DFT results

4H-SiC (P63mc), Mo on Si's site, 4H polytype, quasi-cubic (k) Si site, neutral, 2 unpaired electrons, 1e20 defects/cm³, averaged over directions by PBEsol (partly with r2SCAN force constants) + T-matrix and Boltzmann transport (remark: the same calculation in r2SCAN missed its lab check; leaves out scattering by the defect's spin or reorientation; from a small supercell, whose images affect the defect strongly) => κL (300 K, boundary MFP 20 nm) 25.1 W m⁻¹ K⁻¹, κL (300 K, boundary MFP 100 nm) 53.0 W m⁻¹ K⁻¹, κL (300 K, boundary MFP 1000 nm) 84.7 W m⁻¹ K⁻¹